According to HSE06, interstitial hydrogen in amorphous InGaZnO<sub>4</sub> (168-atom sample no. 3) (remark: a learned potential made the glass; not checked against measurements; the RPA puts such levels lower in energy) has a transition level below conduction band (+1/-1, between each charge's most stable site, counting only the hydride at -1) of -0.93 eV and a transition level below conduction band (+1/-1, between each charge's most stable site) of -0.51 eV. According to dielectric-dependent range-separated hybrid r2SCAN, an adatom of Se on free-standing monolayer h-BN (remark: the conduction band edge is a weakly bound state; such values missed their lab check) has a transition level below conduction band (+1/0) of 6.60 eV and a transition level below conduction band (0/-1) of 2.84 eV. According to DD-PBE0, O at an interstitial site in amorphous In-Zn oxide (In:Zn = 5:1 at. ratio) (at a site where it rests at charge 0 as a peroxide ion, with O bonded to In at 2.19 Å, In at 2.20 Å, In at 2.64 Å, and O bonded to In at 2.13 Å, In at 2.29 Å) (remark: a learned potential made the glass; not checked against measurements, and a related check on crystals missed; a single hole may be bound too weakly; one site in one model; includes a lasting rearrangement of the glass) has a transition level below conduction band (0/-1) of 0.18 eV and a transition level above valence band (0/-1) of 2.36 eV. At the HSE06 level, self-trapped holes (a peroxide at charge +2) in amorphous In-Ga-Zn oxide (In:Ga:Zn = 1:3:2) (on atoms within a few Å of an O site at the top of the valence band, originally bonded to Ga at 1.82 Å, Zn at 1.91 Å, Zn at 2.07 Å) (remark: a learned potential made the glass; not checked against measurements, and a related check on crystals missed; one site in one model) shows a transition level below conduction band (+2/0) of 2.12 eV and a transition level above valence band (+2/0) of 0.83 eV. At the HISS level, N on O's site in amorphous In-Ga-Zn oxide (In:Ga:Zn = 3:2:1) (at an O site originally bonded to Ga at 1.89 Å, Zn at 1.94 Å, In at 2.18 Å, In at 2.49 Å) (remark: a learned potential made the glass; not checked against measurements, and a related check on crystals missed; a single hole may be bound too weakly; one site in one model) shows a transition level below conduction band (+1/0) of 1.65 eV, a transition level below conduction band (0/-1) of 1.20 eV, a transition level above valence band (+1/0) of 1.79 eV and a transition level above valence band (0/-1) of 2.23 eV. According to DD-PBE0, a peroxide defect formed by hole self-trapping (charge state +2) in amorphous In-Ga-Zn-O (In:Ga:Zn = 3:1:2) (on atoms within a few Å of an O site at the top of the valence band, originally bonded to Zn at 1.86 Å, Zn at 1.92 Å, Zn at 1.96 Å) (remark: a learned potential made the glass; not checked against measurements, and a related check on crystals missed; one site in one model) has a transition level below conduction band (+2/0) of 1.60 eV and a transition level above valence band (+2/0) of 1.42 eV. According to HSE06 (relaxed in HSE06), O_i defect in amorphous In-Ga-Zn oxide, cation ratio In:Ga:Zn = 3:1:1 (at a site where it rests at charge 0 as a peroxide ion, with O bonded to In at 2.19 Å, In at 2.24 Å, and O bonded to Zn at 2.05 Å, In at 2.21 Å, In at 2.22 Å) (remark: a learned potential made the glass; not checked against measurements, and a related check on crystals missed; the RPA puts such levels lower in energy; one site in one model) has a transition level below conduction band (0/-2) of 0.67 eV. According to HSE06 (relaxed in HSE06), H at an interstitial site in amorphous In-Zn oxide (In:Zn = 1:3 at. ratio) (153-atom sample no. 6) (remark: a learned potential made the glass; not checked against measurements; the RPA puts such levels lower in energy) has a transition level below conduction band (+1/-1, between each charge's most stable site, counting only the hydride at -1) of -1.23 eV and a transition level below conduction band (+1/-1, between each charge's most stable site) of -1.09 eV.